crystal; symmetry; method; DMC correction to the cohesive energy [eV/atom]
orthorhombic Cs4CNBr3; Aem2; diffusion Monte Carlo on cohesion (with LDA's fixed nodes, against r²SCAN); 0.09
Mg3SbN; Pm-3m; diffusion Monte Carlo on cohesion (with LDA's fixed nodes, against r²SCAN+rVV10); -0.29
ScBePS; P3m1; diffusion Monte Carlo on cohesion (with LDA's fixed nodes, against r²SCAN+rVV10); -0.38
orthorhombic Be4CaCN2; Amm2; diffusion Monte Carlo on cohesion (with LDA's fixed nodes, against r²SCAN); -0.24
rhombohedral silicon pyrophosphate; R-3; diffusion Monte Carlo on cohesion (with LDA's fixed nodes, against r²SCAN); -0.01
rock-salt NaCl; Fm-3m; diffusion Monte Carlo on cohesion (with LDA's fixed nodes, against r²SCAN+rVV10); -0.04
Mg3TeO6; R-3; diffusion Monte Carlo on cohesion (with LDA's fixed nodes, against r²SCAN); -0.19
trigonal magnesium beryllium arsenide (MgBe2As2); P-3m1; diffusion Monte Carlo on cohesion (with LDA's fixed nodes, against r²SCAN); -0.21
trigonal Si2CNF; P3m1; diffusion Monte Carlo on cohesion (with LDA's fixed nodes, against r²SCAN); 0.03
trigonal sodium lithium beryllium sulfide (NaLiBeS2); P3m1; diffusion Monte Carlo on cohesion (with LDA's fixed nodes, against r²SCAN+rVV10); -0.17
monoclinic antimony pentoxide; C2/c; diffusion Monte Carlo on cohesion (with LDA's fixed nodes, against r²SCAN); 0.07
orthorhombic ZrSiTe4; Cmc21; diffusion Monte Carlo on cohesion (with LDA's fixed nodes, against r²SCAN+rVV10); -0.07
chalcopyrite-type LiPN2; -; diffusion Monte Carlo on cohesion (with LDA's fixed nodes, against r²SCAN); -0.02
orthorhombic BaSi2; Pnma; diffusion Monte Carlo on cohesion (with LDA's fixed nodes, against r²SCAN); -0.12
trigonal barium magnesium oxide (BaMgO2); P3121; diffusion Monte Carlo on cohesion (with LDA's fixed nodes, against r²SCAN+rVV10); -0.29
tetragonal strontium hydride iodide; P4/nmm; diffusion Monte Carlo on cohesion (with LDA's fixed nodes, against r²SCAN); 0.05
rhombohedral aluminum carbide; -; diffusion Monte Carlo on cohesion (with LDA's fixed nodes, against r²SCAN+rVV10); -0.17
orthorhombic tetraphosphorus pentasulfide; P212121; diffusion Monte Carlo on cohesion (with LDA's fixed nodes, against r²SCAN+rVV10); -0.19
hexagonal arsenic pentafluoride; P63/mmc; diffusion Monte Carlo on cohesion (with LDA's fixed nodes, against r²SCAN+rVV10); -0.04
tetragonal Be4P2S; I-4m2; diffusion Monte Carlo on cohesion (with LDA's fixed nodes, against r²SCAN+rVV10); -0.39
monoclinic TeO2F2; P21/c; diffusion Monte Carlo on cohesion (with LDA's fixed nodes, against r²SCAN+rVV10); -0.44
Ba3SeO6; R-3; diffusion Monte Carlo on cohesion (with LDA's fixed nodes, against r²SCAN); -0.13
hexagonal lithium fluoride; P63/mmc; diffusion Monte Carlo on cohesion (with LDA's fixed nodes, against r²SCAN); 0.09
trigonal MgB3N3Se; P-3; diffusion Monte Carlo on cohesion (with LDA's fixed nodes, against r²SCAN); -0.07
rhombohedral Cs2IF; R-3m; diffusion Monte Carlo on cohesion (with LDA's fixed nodes, against r²SCAN); 0.12
orthorhombic Zr2I3Br; Pmn21; diffusion Monte Carlo on cohesion (with LDA's fixed nodes, against r²SCAN+rVV10); -0.07
sinhalite (AlMgBO4); -; diffusion Monte Carlo on cohesion (with LDA's fixed nodes, against r²SCAN); -0.03
monoclinic AlP3O6N2; C2; diffusion Monte Carlo on cohesion (with LDA's fixed nodes, against r²SCAN+rVV10); -0.08
α-Sr3(PO4)2; R-3m; diffusion Monte Carlo on cohesion (with LDA's fixed nodes, against r²SCAN); -0.01
K2NiF4-type dicalcium silicate; I4/mmm; diffusion Monte Carlo on cohesion (with LDA's fixed nodes, against r²SCAN); -0.09
rhombohedral Cs4CNI3; R3m; diffusion Monte Carlo on cohesion (with LDA's fixed nodes, against r²SCAN); 0.11
monoclinic P2S7; P21/c; diffusion Monte Carlo on cohesion (with LDA's fixed nodes, against r²SCAN+rVV10); -0.21